Computed values

Ho4Cd [I4/mmm]; vdW-DF-cx; ρ: 9.38 g/cm3; formation energy with respect to competing phases: 23 meV/atom; density of states at the Fermi level: 1.42 per eV per atom
TiSi₂O₆ [No. 136]; r2SCAN; ρ: 4.27 g/cm3; formation energy with respect to competing phases: 170 meV/atom; crystal binding energy relative to isolated atoms: 6.40 eV atom⁻¹
PrGaC [No. 63]; r2SCAN; ρ: 6.35 g/cm3; formation energy with respect to competing phases: 290 meV/atom; density of states at the Fermi level: 0.20 per eV per atom
Y₄Ir₇Ge₆ [No. 229]; r2SCAN+rVV10; ρ: 12.25 g/cm3; formation energy with respect to competing phases: -81 meV/atom; crystal binding energy relative to isolated atoms: 6.51 eV atom⁻¹; density of states at the Fermi level: 0.30 per eV per atom
CdNi₂O₄ [No. 141]; r2SCAN+U; ρ: 6.35 g/cm3; formation energy with respect to competing phases: 29 meV/atom
K₃Tl(TeO₃)₂ [No. 147]; r2SCAN; ρ: 4.55 g/cm3; formation energy with respect to competing phases: 24 meV/atom; crystal binding energy relative to isolated atoms: 3.64 eV atom⁻¹
Sr₈Bi₅As [No. 82]; PBEsol; ρ: 6.19 g/cm3; formation energy with respect to competing phases: 33 meV/atom; density of states at the Fermi level: 0.77 per eV per atom
CsScO₂ [No. 227]; r2SCAN; ρ: 3.81 g/cm3; formation energy with respect to competing phases: 65 meV/atom; crystal binding energy relative to isolated atoms: 5.45 eV atom⁻¹
La₂SbI₂ [No. 164]; rev-vdW-DF2; ρ: 5.58 g/cm3; formation energy with respect to competing phases: -26 meV/atom; density of states at the Fermi level: 0.40 per eV per atom
SnV₃O₈ [No. 1]; r2SCAN+U; ρ: 5.34 g/cm3; formation energy with respect to competing phases: 28 meV/atom
CaRhAl₄Si₂ [No. 123]; r2SCAN; ρ: 3.59 g/cm3; formation energy with respect to competing phases: -14 meV/atom; crystal binding energy relative to isolated atoms: 4.48 eV atom⁻¹; density of states at the Fermi level: 0.16 per eV per atom
BiInTeO₆ [No. 149]; r2SCAN; ρ: 7.31 g/cm3; formation energy with respect to competing phases: 29 meV/atom; crystal binding energy relative to isolated atoms: 4.06 eV atom⁻¹
cubic GeTe; r2SCAN; ρ: 6.23 g/cm3; formation energy with respect to competing phases: 70 meV/atom; crystal binding energy relative to isolated atoms: 3.07 eV atom⁻¹; vs experiment: density 6.14 g/cm³ (halite); GeTe (R3m): cohesive energy 589 kJ/mol, or 3.05 eV per atom (heats of formation)
Hf5Ge3 [I4/mcm]; r2SCAN; ρ: 12.23 g/cm3; formation energy with respect to competing phases: 61 meV/atom; crystal binding energy relative to isolated atoms: 6.11 eV atom⁻¹; density of states at the Fermi level: 0.48 per eV per atom
MgFeO(BO3) [Pnma]; r2SCAN+U; ρ: 3.81 g/cm3; formation energy with respect to competing phases: 8 meV/atom
NaMn₃Cl₈ [No. 12]; r2SCAN+rVV10; ρ: 2.87 g/cm3; formation energy with respect to competing phases: 21 meV/atom; crystal binding energy relative to isolated atoms: 3.46 eV atom⁻¹
Li₂SiS₃ [No. 9]; r2SCAN+rVV10; ρ: 1.99 g/cm3; formation energy with respect to competing phases: -13 meV/atom; crystal binding energy relative to isolated atoms: 4.09 eV atom⁻¹; vs experiment: Li2SiS3 (equilibrium orthorhombic, Cmc21): density 1.97 g/cm³ (calculated from lattice parameters)
Ba₂YInTe₅ [No. 36]; r2SCAN; ρ: 5.54 g/cm3; formation energy with respect to competing phases: -1 meV/atom; crystal binding energy relative to isolated atoms: 4.01 eV atom⁻¹
CaMgAl [No. 63]; r2SCAN; ρ: 2.08 g/cm3; formation energy with respect to competing phases: 33 meV/atom; crystal binding energy relative to isolated atoms: 2.68 eV atom⁻¹; density of states at the Fermi level: 0.53 per eV per atom
Ga₂TeS₂ [No. 109]; r2SCAN+rVV10; ρ: 4.34 g/cm3; formation energy with respect to competing phases: -18 meV/atom; crystal binding energy relative to isolated atoms: 3.63 eV atom⁻¹
LiCrPO₄ [No. 11]; r2SCAN+U; ρ: 3.48 g/cm3; formation energy with respect to competing phases: 45 meV/atom
ZnTeO₄ [No. 14]; r2SCAN+rVV10; ρ: 6.37 g/cm3; formation energy with respect to competing phases: -25 meV/atom; crystal binding energy relative to isolated atoms: 3.92 eV atom⁻¹
CuAlGeS₄ [No. 82]; r2SCAN; ρ: 3.39 g/cm3; formation energy with respect to competing phases: 0 meV/atom; crystal binding energy relative to isolated atoms: 4.04 eV atom⁻¹; vs experiment: CuAlGeS4 (tetragonal): density 3.4 g/cm³ (calculated from lattice parameters, X-ray)
NaCu₃S₃ [No. 148]; r2SCAN; ρ: 4.08 g/cm3; formation energy with respect to competing phases: 31 meV/atom; crystal binding energy relative to isolated atoms: 3.60 eV atom⁻¹; density of states at the Fermi level: 0.80 per eV per atom
BeSiSb₂ [No. 122]; r2SCAN; ρ: 4.74 g/cm3; formation energy with respect to competing phases: 34 meV/atom; crystal binding energy relative to isolated atoms: 3.36 eV atom⁻¹
scheelite ErCrO₄; r2SCAN+U; ρ: 6.87 g/cm3; formation energy with respect to competing phases: 10 meV/atom
ZnWN₂ [No. 194]; r2SCAN; ρ: 11.71 g/cm3; formation energy with respect to competing phases: 35 meV/atom; crystal binding energy relative to isolated atoms: 5.17 eV atom⁻¹
Ca₆CdMnO₈ [No. 123]; r2SCAN+U; ρ: 4.18 g/cm3; formation energy with respect to competing phases: 15 meV/atom
Ti₄AgIn [No. 65]; r2SCAN; ρ: 6.44 g/cm3; formation energy with respect to competing phases: 8 meV/atom; crystal binding energy relative to isolated atoms: 4.13 eV atom⁻¹; density of states at the Fermi level: 0.57 per eV per atom
Ru₂Al₃ [No. 139]; r2SCAN+rVV10; ρ: 6.99 g/cm3; formation energy with respect to competing phases: -19 meV/atom; crystal binding energy relative to isolated atoms: 5.67 eV atom⁻¹; density of states at the Fermi level: 0.23 per eV per atom
LaMn₄Al₈ [No. 139]; r2SCAN; ρ: 4.53 g/cm3; formation energy with respect to competing phases: 17 meV/atom; crystal binding energy relative to isolated atoms: 3.85 eV atom⁻¹; density of states at the Fermi level: 0.35 per eV per atom
CsCl-type TiCo; r2SCAN; ρ: 6.65 g/cm3; crystal binding energy relative to isolated atoms: 5.11 eV atom⁻¹; density of states at the Fermi level: 0.578 per eV per atom